Computed values

- Na2 P1 S4 Tl1 (I-42m): SG4 low-frequency dielectric constant 23.3
- RbK2NaI4 (P2/m): r2SCAN meta-GGA low-frequency dielectric constant 6.7
- In3 N8 Sc5 (Immm): GGA-PBEsol (remark: doubtful) low-frequency dielectric constant 48.5
- B1 C1 Na1 (P63/mmc), -3% biaxial strain in the (0001) plane: r2SCAN meta-GGA (remark: doubtful) low-frequency dielectric constant 10.2